Simulation summary

Within DFT (r2SCAN), an O atom (bonded to 2 Ga and 1 Zn; 2.98 Å from the defect) at an O vacancy (charge +2; the missing O was bonded to 1 In and 3 Zn; nearest metals Zn at 2.1 Å, In at 2.2 Å, Zn at 2.7 Å, Zn at 2.8 Å and Ga at 3.3 Å) in low-density amorphous InGaZnO4 (5.53 g/cm³) (remark: not checked against measurements; a learned potential made the glass; without the cell's charged background, about 0.2 eV higher per unit of positive charge; with the core hole its sign may differ) is found to have an initial-state ΔBE(O 1s) vs. the O mean in the defect-free film of -0.17 eV and an O 1s binding energy shift in the initial-state approximation, relative to the same atom without the defect of -0.34 eV.